DFT results

According to HSE, a Si dangling bond (backed by three O) with added S near the interface of SiO2 on Si0.75Ge0.25(001) strained to Si (3.6 Å into the amorphous SiO2 from interface 2) (remark: one site in one model; this method missed its lab check) has an isotropic 33S hyperfine parameter at the most spin-polarized atom in charge state 0 of 8.3 MHz.